Computed values

Crystal	Case	Theory	Remark	Result
bare anatase TiO2(101)	one impact of a neutral 25 eV Ar atom, normal incidence (θ = 0°), target point 0.1 Å from the highest Ti atom, passing 1.58 Å from O at top level and 0.10 Å from Ti 0.9 Å beneath the top, slab held at 0 K, depth below the uppermost host atom (negative values above it)	r2SCAN molecular dynamics	one trajectory, not a mean	kinetic energy of the impinging particle at a simulation time of 1.2 fs 25.02 eV; kinetic energy of the impinging particle at a simulation time of 7.1 fs 25.05 eV; kinetic energy of the impinging particle at a simulation time of 13 fs 24.88 eV; kinetic energy of the impinging particle at a simulation time of 18.9 fs 23.35 eV; kinetic energy of the impinging particle at a simulation time of 26.3 fs 11.92 eV; kinetic energy of the impinging particle at a simulation time of 29 fs 4.68 eV
bare Al(111)	ordered monolayer of the sulfonic acid C12H26O3S (R-SO3H → RSO3* + ½ H2, R = dodecyl), 4.15 molecules per nm², 2 per cell	optB88-vdW on rev-vdW-DF2 geometries	not checked against measurements; a thicker slab binds a little more weakly	average reaction energy per adsorbate (uncoated surface and gas as reference, negative = favourable) -3.61 eV
Zn_Hf defect near the interface between amorphous HfO2 and the amorphous In3GaZn2O8 beneath it	at a depth of 5.4 Å in amorphous HfO2 from interface 1, 6-fold coordinated by O	TASK	one site in one model; a metastable level in HSE06; the same calculation in HSE06 missed its lab check	(-1/-2) charge transition level above the VBM of amorphous In3GaZn2O8 0.02 eV
bare TiN(100)	ordered monolayer of the phosphonic acid C6H6F9O3P (R-PO(OH)2 → RPO3H* + ½ H2, R = 1H,1H,2H,2H-perfluorohexyl), 3.2 molecules per nm², 2 per cell	r2SCAN+rVV10 on rev-vdW-DF2 geometries	this kind of calculation missed its lab check; such changes were mostly too negative	ΔΦ 1.67 eV
SiH3CH3 adsorbed on Ni-terminated δ-Ni2Si(100) (axes b < a < c) precovered with 5.7 Cl per nm²	1.05 nm² cell	optB88-vdW//rev-vdW-DF2	the same calculation in rev-vdW-DF2 missed its lab check on clean surfaces; it may split as it lands	adsorption energy penalty vs. the clean surface (positive = weaker binding) 0.26 eV
4H-carborundum	Ti on the Si site paired with H in an interstitial position (Ti_Si–H_i), k configuration on the Si sublattice, M(q = +1) = 0 μ_B, M(q = 0) = 1 μ_B	HSE06	one charge is never the lowest (negative U); other motions may carry the capture; such barriers missed their lab check, and real ones can be far lower	ΔE_b for h⁺ capture (Marcus), initial charge state 0 0.82 eV
an O vacancy with added F near the interface of amorphous SiO2 on β-Ga2O3(-201)	1.0 Å into the β-Ga2O3 from interface 1	HSE06	one site in one model	net spin polarization N↑ − N↓ in charge state 0 1 μB; shortest interatomic distance from the F atom to a bonded neighbour, Ga, charge state 0 1.916 angstrom; net atomic charge on the F atom from IAO population analysis, charge state 0 -0.45 e; maximum Hirshfeld spin moment on a single atom (Ga), charge state 0 0.53 μB
α-cristobalite SiO2(101) with 4.9 single silanols per nm²	C atom (in C10H10LaO3; bonded to H, 2 C and La; C-C 1.41 to 1.42 Å, C-La 2.83 Å; one of 5 alike) of the adsorbed product of the step O-La(C5H5)2* + O3 → O-La(C5H5)(C5H5O3)* (earlier: LaCp3 binds at O-H and loses Cp as CpH), coverage 0.61 per nm²	r2SCAN ΔSCF on r2SCAN+rVV10 geometries	its lab check passed, but had no case like this; the product may have lower forms	E_B(C 1s) (adsorbate-free surface E_vac = 0, calibrated to one experimental line) 289.25 eV